Computed values

According to rev-vdW-DF2, AlBN2 (#8) (+1% biaxial strain in (001), no Poisson relaxation) has a theoretical direct band gap of 3.443 eV. According to HSE06@PBE, zinc-blende GaAs (F-43m) (+0.75% shear strain between [110] and [001]) has a theoretical direct band gap of 1.096 eV. Experimentally, unstrained GaAs (sphalerite, F-43m) has a band gap of 1.42 eV (298 K). According to PBE0@PBE, InAl2N3 (#164) (in the GaAl2N3 lattice) has a theoretical direct band gap of 6.087 eV. According to RPBE, GaBAs2 (#115) (-2% (001) biaxial strain) (remark: doubtful: the gap is so narrow that the bands may be crossed or inverted) has a theoretical direct band gap of 0.697 eV. At the PBEsol level, ordered Ga0.5Al0.5Sb (#115) shows a theoretical direct band gap of 0.514 eV. At the GW (G0W0 from PBE) level, PbFCl-type CaFCl (+3% (001) biaxial strain) shows a theoretical direct band gap of 9.008 eV. According to revPBE+D3(BJ), In2AlAs3 (I-4m2) (on the lattice of In2AlP3) has a theoretical direct band gap of 1.030 eV. At the PBEsol level, ferroelectric lithium metaniobate (#161) (under an applied pressure of 8 GPa) shows a theoretical direct band gap of 3.659 eV. Experiment gives LiNbO3 (R3c) at ambient pressure a smallest direct gap of 4.3 eV (single crystal, 298 K, direct transition).